DFT results

Compound	Space group	Case	Theory	Result
Ca3Zn3Al	C2/m	-	DFT (r2SCAN)	mean Bader charge (Ca) 1.32 e; mean Bader charge (Zn) -1.36 e; mean Bader charge (Al) 0.12 e
RbIn2UBr6	R3	-	r2SCAN+U	electrons per atom (filled shells, U 5f) 3.2; band centre from the valence band top (filled shells, U 5f) -0.10 eV; electrons per atom (filled shells, Br 4p) 5.4; band centre from the valence band top (filled shells, Br 4p) -3.33 eV
NpRb2Br6	P4/mnc	-	r2SCAN+U	mean Bader charge (Rb) 0.88 e; mean Bader charge (Np) 2.16 e; mean Bader charge (Br) -0.65 e
GaBO3	Pnma	-	DFT (r2SCAN)	mean Bader charge (Ga) 2.08 e; mean Bader charge (B) 2.43 e; mean Bader charge (O) -1.50 e
Hf2ON2	P1	-	DFT (r2SCAN)	electrons per atom (filled shells, Hf 5d) 1.9; band centre from the valence band top (filled shells, Hf 5d) -3.45 eV; electrons per atom (filled shells, O 2p) 5.0; band centre from the valence band top (filled shells, O 2p) -4.24 eV; electrons per atom (filled shells, N 2p) 4.2; band centre from the valence band top (filled shells, N 2p) -2.30 eV
InSc2IO8	Cmmm	-	DFT (r2SCAN)	quadrupole coupling size (In) 381 MHz; highest NQR line (In) 59.1 MHz; field gradient Vzz (I) 1.74 ×10²¹ V/m²; field gradient's asymmetry (I) 0.77; quadrupole coupling size (I) 29.0 MHz; highest NQR line (I) 7.96 MHz
PdHf2Si2	P4/mbm	-	DFT (r2SCAN)	mean interband ε2 from 800 to 2500 nm 29
Ag3Br5	P-1	-	r2SCAN+rVV10	electrons per atom (filled shells, Ag 4d) 9.9; band centre from the valence band top (filled shells, Ag 4d) -2.62 eV; electrons per atom (filled shells, Br 4p) 5.3; band centre from the valence band top (filled shells, Br 4p) -2.79 eV
NiNbSrAs2	I-4m2	-	DFT (r2SCAN)	wavelength (dip in reflectance) 700 nm; reflectance (dip in reflectance) 37 %
PSeS3	P21/c	-	r2SCAN+rVV10	shear modulus 5.6 GPa; Young's modulus 15.0 GPa; Poisson ratio 0.33; density 2.64 g/cm³; hydrostatic bulk modulus 14.1 GPa; universal anisotropy index 12
In2MnNiO6	P21/c	-	r2SCAN+U	electrons per atom (filled shells, Ni 3d) 8.2; band centre from the valence band top (filled shells, Ni 3d) -2.82 eV; electrons per atom (filled shells, Mn 3d) 4.8; band centre from the valence band top (filled shells, Mn 3d) -4.23 eV; electrons per atom (filled shells, In 5s) 0.6; band centre from the valence band top (filled shells, In 5s) -5.40 eV
SrMn3P3O12	Imma	-	r2SCAN+U	theoretical least direct gap slope with log volume -1.11 eV; log moment slope with log volume 0.10; hydrostatic bulk modulus 106 GPa
Al2Fe2CaB	P4/mmm	-	DFT (r2SCAN)	field gradient Vzz (Al) -1.01 ×10²¹ V/m²; field gradient's asymmetry (Al) 0.30; quadrupole coupling size (Al) 3.59 MHz; highest NQR line (Al) 1.06 MHz; field gradient Vzz (B) 1.67 ×10²¹ V/m²; field gradient's asymmetry (B) 0.01
cobaltarthurite (CoFe2(AsO4)2(OH)2·4H2O)	-	-	r2SCAN+U	net magnetic moment 0.1 μB/atom
TiHgCl3	P-1	-	r2SCAN+U+rVV10	theoretical least direct gap 0.29 eV; theoretical band gap with spin-orbit coupling 0.20 eV
trirutile-type NiSb2O6	-	Sb-121 Moessbauer spectrometry	DFT (r2SCAN)	isomer shift against InSb (Sb) 8.14 mm/s; quadrupole coupling (Sb) 1.98 mm/s; field gradient Vzz (Sb) -4.51 ×10²¹ V/m²; field gradient's asymmetry (Sb) 0.20